Within r2SCAN+rVV10, the reaction Ta-N + HF → Ta-F + H-N of one molecule with one Ta-N bond in amorphous Ta3N5 (at one 2.07 Å bond picked as typical, with the attacked Ta bonded to 5 N, and the leaving N to 3 Ta at angles of 103° and 121° to the bond, in the product) (remark: a learned potential made the glass; other bonds change too; the molecule splits at another bond first; the attacked bond doesn't fully break) is found to have a Ta···N separation of the attacked centre and the leaving atom of 2.18 Å, a separation between the Ta under attack and the incoming molecule's F of 2.38 Å, a distance of the transferred hydrogen atom from the molecule's fluorine atom of 2.19 Å and a distance between the leaving N and the transferred H of 1.06 Å.